Calculated properties

Calculations on monoclinic NbTa5 (#10) with DFT (PBEsol) yield an a of 2.835 angstrom, a length of lattice vector b of 4.641 angstrom, a c of 8.047 angstrom, a theoretical density of 15.65 g/cm³, a mean nearest-neighbour distance of 2.831 angstrom and a β angle of the conventional unit cell of 90.04 degrees.
Calculations on trigonal C2SiSn (#156) with PET-MAD-S 1.6+D3(BJ) (machine-learned potential) yield an E_form of 0.36 eV per atom.
Calculations on trigonal MoO9W2 (#164) (uniaxial strain ∥ [0001]: +1.6%, transverse dimensions constant) with HSE06@PBE yield a theoretical Eg^dir of 2.124 eV.
With PET-OMAD-S+D3(BJ) (machine-learned potential), we obtain for hexagonal In2SSe (#187) (uniaxial strain ∥ [11-20]: -1.5%, transverse dimensions constant) an energy relative to the unstrained structure of 1.442 meV atom⁻¹ and a uniaxial stress σ (positive in tension) of -1.192 GPa.